DFT results

rev-vdW-DF2 predicts that the reaction Ru(CH3)Cp(CO)2* → RuCp(CO)2* + CH3* on Ru(0001) precovered with 10.1 O per nm² (A = 1.59 nm²) (remark: this method missed its lab check on clean surfaces' barriers) has an activation barrier from the adsorbed reactant of 1.17 eV.